DFT results

In2CdTe3Se [#1]
functional: r²SCAN+rVV10
density: 5.67 g/cm³
energy above competing phases: 7 meV/atom
cohesive energy: 2.93 eV/atom

Ga2Lu [#191]
functional: PBEsol
net moment: 0.00 μB per atom

ScCl2F [Immm]
functional: r²SCAN, of the electrons alone, at long wavelengths
refractive index: 1.710
birefringence: 0.254

Si3B4O12 [#220]
functional: r²SCAN+rVV10
calculated least direct gap: 6.81 eV

GeF2 [#19]
functional: r2SCAN
shear modulus: 7 GPa
Young's modulus: 17 GPa

Li2CeBr6 [P-31m]
functional: HSE06
calculated least direct gap: 2.30 eV

Ti2MoSn [Fm-3m]
functional: r2SCAN
calculated band gap: 0.00 eV

Tl3RbBr4 [#221]
functional: r²SCAN+rVV10
binding energy of the lowest exciton with the ions' screening: 0.0669 eV
radius of the lowest exciton with the ions' screening: 13.0 Å
phonon energy under which nine tenths of the ions' screening lies: 16 meV
share by which the ions weaken the lowest exciton's binding: 53 %
ratio of the direct exciton's binding energy to the energy of the highest polar phonons: 4.16

InNbTi [#107]
functional: r²SCAN+rVV10
net moment: 0.00 μB per atom

In2NO2Cl5 [#5]
functional: HSE06
calculated least direct gap: 4.68 eV

Rb3Sb2Cl9 [#164]
functional: r²SCAN+rVV10
net moment: 0.00 μB per atom

Pb2Rh3Se2 [#166]
functional: r2SCAN
density: 10.42 g/cm³
energy above competing phases: -2 meV/atom
cohesive energy: 4.25 eV/atom
states at Fermi level: 0.41 per eV per atom
measured: density 10.76 g/cm³ (calculated from X-ray cell)

NbOBr2 [#2]
functional: r²SCAN+D4
volume: 23.3 Å³ per atom

Pb3(CN2)S2 [C2/m]
functional: r²SCAN+rVV10
density: 6.80 g/cm³
cohesive energy: 4.31 eV/atom

TlSr3BiO6 [R-3c]
functional: a learned potential, which relaxed it where DFT didn't
volume, as a learned potential alone relaxes it: 16.04 Å³ per atom
formation energy, as a learned potential alone relaxes it: -2.110 eV per atom
energy above rivals, as a learned potential alone relaxes it: 98 meV per atom

Cs6HTe2F [Fm-3m]
functional: the Bethe-Salpeter equation (on r²SCAN's bands)
binding energy of the lowest singlet exciton by the Bethe-Salpeter equation: 0.365 eV
total oscillator strength of the first bright exciton: 1.33 per nm³
height of the lowest singlet exciton above the lowest triplet: 141.5 meV